Calculated properties

Within DFT-r2SCAN, Sr2SnS4 (#11) (remark: without LO-TO splitting) is found to have a top optical phonon of 383 cm-1.

Within DFT-PBEsol, VRu2Si (#123) is found to have an energy of formation of -0.5 eV/atom.

Within DFT-HSE06, La2In3Sn (#8) is found to have a density of states within about 0.2 eV of the Fermi level of 0.433 states/eV per atom.

Cs2PbZn2Se3S (#8) was studied in PET-OMat-S (machine-learned potential), where its energy of formation equals -0.9 eV/atom.